Calculated properties

amorphous In-Ga-Zn-O (In:Ga:Zn = 5:1:3), In atom (bonded to 5 O at 2.04 to 2.29 Å), defect-free, quenched sample 5; r2SCAN meta-GGA (remark: such values missed their lab check, which had only other elements; a learned potential made the glass); ¹¹⁵In NQCC (C_Q): -255 MHz; asymmetry parameter of the nuclear quadrupole interaction: 0.68
(0001) face of beta-Si3N4 carrying 6.0 NH2 sites and 6.0 NH sites per nm², band of the Si-N stretch of NH2 bonded to Hf and Si (one mode per cell) at the reacting site after the step N-H* + Hf(NMe2)4 → N-Hf(NMe2)3* + HNMe2, 1.5 nm² cell; DFT (PBEsol) (remark: not checked against measurements; the product may have lower forms; rough, from few k-points); infrared intensity per cell, sum of the two in-plane polarizations: 17 km/mol
OSG (SiCOH) with one methyl group per Si atom (modeled as Si22C22O33H66), reaction Si-CH3 + CH3OH → Si-OCH3 + CH4 of one molecule with one Si-CH3 bond, at one 1.86 Å bond picked as typical, with the attacked Si bonded to 2 O and 2 C, and the leaving C to 3 H and 1 Si at angles of 110°, 111° and 112° to the bond; transition-state theory on r²SCAN+rVV10 (remark: not checked against measurements; the glass is a bond-switching model; no tunnelling or back reaction); log10(A/s⁻¹) at 25 °C (ZPE term included in A): 14.2; log10 of the first-order rate constant in s⁻¹ at 400 °C for a molecule adjacent to the bond: -3.6; log10 per-bond rate (s⁻¹, equilibrated with 1 bar of gas, 400 °C): -10.1; log10(A/s⁻¹) at 400 °C (ZPE term included in A): 13.0; log10 of the first-order rate constant in s⁻¹ at 900 °C for a molecule adjacent to the bond: 3.2; log10 per-bond rate (s⁻¹, equilibrated with 1 bar of gas, 900 °C): -3.8
h-BN (P63/mmc), Si on B's site next to a vacancy of B, at the measured lattice, charge -1, spin 1/2, about C1 symmetry, nucleus: B with 3 N at 1.40 to 1.47 Å, 1.4 Å from the atom with the most spin; HSE06 hybrid DFT (remark: in a test radical the isotropic part was over 25% off the all-electron value); ¹¹B isotropic HFCC: -8.73 MHz; dipolar hyperfine coupling T of ¹¹B (A∥ = a_iso + 2T): 4.84 MHz
Ga vacancy plus added H near the amorphous HfO2/amorphous InGaZnO4 interface, 1.0 Å into the amorphous InGaZnO4 from interface 1; TASK (remark: one site in one model; the defect moves or rebonds away from this site; includes a wider rearrangement of the stack; the same calculation in HSE06 missed its lab check); E_t − E_v (0/-2), a-InGaZnO4: 1.09 eV
titanium at the (001) twist boundary (Σ5) of fcc copper, substituting for Cu, 3.13 solute atoms per nm²; DFT-LDA (remark: the functionals differ on the solute's moment); local magnetic moment on the Ti solute: 0.00 μB
bare rutile TiO2(110), ordered monolayer of the amine C18H39N (R-NH2 → RNH2*, R = octadecyl), 3.49 molecules per nm², 2 per cell; optB88-vdW on rev-vdW-DF2 geometries (remark: this kind of calculation missed its lab check; sensitive to the slab's thickness; such changes were mostly too negative); work function change upon coating (vacuum level shift, no band bending): -2.14 eV
Ga-N bond breaking by HF(aq) plus H3O⁺(aq) in GaN modeled as a Ga(OH)2(H2O)-NHGa(OH)2(H2O) cluster, 3 further explicit waters, etchant at 1 mol/L, its parts already together, a path on which the metal first binds the new group; PBE0-D3(BJ)/SMD//B3LYP-D4 (remark: this method missed its lab check; rough, as its top isn't a saddle; the metal has fewer neighbors than in many solids, so may react far more easily than its film; the metal may hold too few waters; ωB97M-V's barriers on metals are below measured ones; forms with a further bridge, which can be much lower, were left out); Δ‡G at 25 °C (greatest increase from the reactants or any preceding local minimum): 65.0 kJ/mol; log10(k_Eyring/s⁻¹) per bond at 25 °C with 1 mol/L pre-associated etchant: 1.4
rutile SnO2 (No. 136), Cd_{Sn} defect, in its lowest form at each charge; HSE06 hybrid DFT (remark: not checked against measurements); formation energy change ΔE_form at the VBM for defect charge -2 and a -1.5% hydrostatic change in cell volume: 220 meV; formation energy change ΔE_form at the VBM for defect charge -2 and a +1.5% hydrostatic change in cell volume: -217 meV; ΔE_form (-2% biaxial strain, (001) plane, q = -2, E_F at VBM): 356 meV; ΔE_form (+2% biaxial strain, (001) plane, q = -2, E_F at VBM): -327 meV; formation energy relative to the unstrained crystal at -1% strain under [100] uniaxial stress, charge -2, Fermi energy at the valence band edge: 40 meV; formation energy relative to the unstrained crystal at +1% strain under [100] uniaxial stress, charge -2, Fermi energy at the valence band edge: -35 meV
Pd_Ru in a-Ru50Ti50, mean over sites; RPBE on r²SCAN geometries (remark: not checked against measurements; a learned potential made the glass); substitution energy relative to bulk Pd and bulk Ru: -0.18 eV
Si–Si bond of the Si cluster SiH(SiH3)F–SiH3 oxidized by aqueous H2O2 in the presence of F⁻, 3 further explicit waters, etchant at 1 mol/L, its parts already together, multistep oxidation; r²SCAN-D4/SMD//B3LYP-D4 (remark: this method missed its lab check; no saddle was found, so a constrained structure stands in for it); activation free energy ΔG‡ from the isolated reactants to TS1 at 25 °C (H transfer with formation of the Si-O bond): 36.7 kJ/mol
amorphous In-Ga-Zn-O (In:Ga:Zn = 1:1:4), O atom (neighbours Ga at 1.83 Å (which has 4 O), Zn at 1.93 Å (4 O), Zn at 1.94 Å (4 O)), defect-free, quenched sample 5, 1 eV broadening, energy scale calibrated to ZnO's measured peak; r²SCAN with a full core hole (remark: not checked against measurements; a learned potential made the glass); O K-edge XANES peak height (absolute cross section, peak 1 of 3): 1.10 Mb; oxygen K-edge photoabsorption cross section at peak 2 of 3: 0.58 Mb; O K-edge XAS peak height (absolute cross section, 3rd of 3 peaks): 0.47 Mb
tungsten sulfide WS2 (No. 194), 2H polytype, in shear on (10-10) along [-12-10], other stresses relaxed; r²SCAN+rVV10 (remark: past the first instability in r2SCAN+rVV10); strain perpendicular to the slip plane at a shear strain of 14%: 2.0 %; strain perpendicular to the slip plane at a shear strain of 17.5%: 3.0 %; strain perpendicular to the slip plane at a shear strain of 21%: 4.1 %; strain perpendicular to the slip plane at a shear strain of 24.5%: 5.2 %; strain perpendicular to the slip plane at a shear strain of 28%: 6.3 %
glassy Y2O3, reaction Y-O + HCl → Y-Cl + H-O of one molecule with one Y-O bond, at one 2.27 Å bond picked for a low product, with the attacked Y bonded to 7 O, and the leaving O to 4 Y at angles of 93°, 123° and 133° to the bond; PBE0-D3(BJ) on r²SCAN+rVV10 geometries (remark: the same calculation in r2SCAN+rVV10 missed its lab check on reaction energies; a learned potential made the glass; other bonds change too; the search is unsure in glasses with a metal; the molecule falls apart with no barrier; the attacked bond doesn't fully break; includes a lasting rearrangement of the glass; includes a settling of the glass itself); reaction energy relative to the gas-phase molecule and the pristine glass (negative = exothermic): -2.43 eV
free-standing (0001) film of hexagonal La2O3, space group P-3m1, 4 cation layers thick, indexed on a 3.9 × 3.9 × 6.1 Å cell, 2×2 cell, with 3 HCl taken up on each face per 53 Å² cell; PBEsol on r²SCAN+rVV10 geometries (remark: not checked against measurements; the film left that phase as it relaxed, and what it became depends on the search; the phase may yet survive in DFT); surface excess energy per unit area relative to the parent crystal and gaseous HCl at 0 K, averaged over both sides: -1.068 J m-2; energy referenced to the bulk hexagonal (P-3m1) phase and gaseous HCl at 0 K: -445.2 meV per cation; integral adsorption energy per HCl, starting from the uncovered film (negative for exothermic uptake): -2.070 eV
oxidative addition reaction IrCl(CO)2 + CH4 → IrH(CH3)Cl(CO)2 in the gas phase; ωB97M-V//ωB97X-D3(BJ) (remark: this method missed its lab check on transition metals' reaction enthalpies); ΔH_r(T = 298 K): -9.3 kJ/mol; ΔG_r at 1 bar and 100 °C: 40.1 kJ/mol; ΔG_r at 1 bar and 200 °C: 53.2 kJ/mol; ΔG_r at 1 bar and 300 °C: 66.1 kJ/mol; ΔG_r at 1 bar and 400 °C: 78.7 kJ/mol
diamond cubic Si (No. 227), nearest-neighbor Se_{Si}–Cl_{i} pair, in its lowest form at each charge; HSE06 hybrid DFT; defect level E(+1/0) − E_v, hydrostatic strain with ΔV/V₀ = -1.5%: 1.064 eV; defect level E(+1/0) − E_v, hydrostatic strain with ΔV/V₀ = +1.5%: 1.101 eV; ε(+1/0) − E_VBM for the lowest-energy orientation under [110] uniaxial stress at -1% strain: 1.003 eV
amorphous Ga-Zn mixed oxide with a molar Ga-to-Zn ratio of 2:1, Zn atom (bonded to 4 O at 1.89 to 2.02 Å), defect-free, quenched sample 3; r2SCAN meta-GGA (remark: such values missed their lab check; a learned potential made the glass); zinc-67 quadrupolar coupling C_Q: 18.0 MHz; asymmetry parameter of the nuclear quadrupole interaction: 0.77
glassy Na2Si2O5, one N2 molecule; transition-state theory on rev-vdW-DF2 on r²SCAN+rVV10 geometries (remark: not checked against measurements; a learned potential made the glass; uncertain by an order of magnitude or more; a real film may be far more permeable; in some cells a lower path may be missing, or what the saddle joins is unconfirmed, or the barrier is only a lower bound for its path, or one of the path's saddles is unconfirmed, so the barrier may be too low); base-10 logarithm of the dilute-gas permeability P in mol/(m s Pa) at 25 °C, median across 5 cells: -41.8; base-10 logarithm of the dilute-gas permeability P in mol/(m s Pa) at 200 °C, median across 5 cells: -31.9; base-10 logarithm of the dilute-gas permeability P in mol/(m s Pa) at 400 °C, median across 5 cells: -26.8
clean (-111) surface of HfO2 in the monoclinic phase, band of the umbrella of CH3 bonded to N (mixed with the antisymmetric deformation of CH3 bonded to Si; 4 modes per cell) at the reacting site after the step SiMe2(NMe2)2 → SiMe2(NMe2)* + NMe2*, 1.3 nm² cell; r²SCAN+rVV10 (remark: not checked against measurements; the product may have lower forms); per-cell infrared absorption intensity for light polarized normal to the surface: 0.7 km/mol
hydroxylated α-cristobalite SiO2(101) (single silanols, 4.9 OH/nm²), reaction O-Ti(C5H5)(NMe2)2* + H2O → O-Ti(C5H5)(NMe2)(OH)* + HNMe2 (co-reactant's ligand exchange; following O-H* + TiCp(NMe2)3 → O-Ti(C5H5)(NMe2)2* + HNMe2; the grafted Ti is bonded to one O of the surface), 1.63 nm² cell; rev-vdW-DF2//r²SCAN+rVV10 (remark: not checked against measurements); energy change on reactant adsorption (adsorbed minus separated): -0.72 eV; net energy change from isolated reactants to isolated products: -0.52 eV; reaction energy from isolated reactants to adsorbed products (before desorption): -0.41 eV; ΔE_des (gaseous product): -0.11 eV
elementary step chd* → cyclo[CH2CHCHCHCHCH]* + H* on Ru(0001) with coadsorbed CH3 at 5.9 per nm², 1.02 nm² cell, chd: 1,3-cyclohexadiene; RPBE//rev-vdW-DF2 (remark: the reactant is unbound in this method, so this means little); forward activation barrier from the adsorbed reactant: 0.37 eV
FeCl2 (10-14), reaction Fe(CH3)2* → Fe vacancy + Fe(CH3)2(g) at a top Fe atom (originally bonded to 5 Cl), 1.50 nm² cell; RPBE//r²SCAN+rVV10 (remark: not checked against measurements; another spin state is close in energy; includes a rearrangement of the surface; its electronic state is in doubt; the vacancy's form may be peculiar to r2SCAN+rVV10); desorption energy of the volatile etch product: 0.84 eV
a free-standing (001) film of 6 cation layers cut from tetragonal (P42/nmc) Hf0.5Zr0.5O2, indexed on a 3.6 × 3.6 × 5.2 Å cell, Hf and Zr in alternate planes, in-plane lattice relaxed, with areas as cut, bare; r²SCAN+rVV10 (remark: this method missed its lab check; the film left that phase as it relaxed, and what it became depends on the search); percent change in the distance between cation planes 1 and 2 with respect to the bulk (counting inward from each surface and averaging the two): -6.2 %; percent change in the distance between cation planes 2 and 3 with respect to the bulk (counting inward from each surface and averaging the two): 10.2 %; percent change in the distance between cation planes 3 and 4 with respect to the bulk (counting inward from each surface and averaging the two): -6.8 %